First-principles data

r2SCAN+rVV10 run on β-Si3N4(0001) (6.0 NH2/nm², 6.0 NH/nm²), Si atom (in H5N2Si; bonded to 2 H and N, and to N of the surface) of the adsorbed product of the step N-SiH2Cl* + N2H4 → N-SiH2(NHNH2)* + HCl (earlier: SiH2Cl2 binds at N-H and loses Cl as HCl), coverage 0.67 × 10¹⁴ cm⁻² (remark: the product may have lower forms) finished: silicon–hydrogen bond length = 1.49 Å, silicon–nitrogen bond length = 1.73 Å, adsorbate–surface Si–N bond length = 1.70 Å, Δz above the uppermost heavy atom of the adsorbate-free surface = 1.6 Å
PBEsol at r2SCAN's lattice run on cubic boron nitride, Si atom occupying a B lattice site neighboring the H interstitial, 0 charge state, C_3v configuration finished: Si–H bond length at the defect = 1.436 Å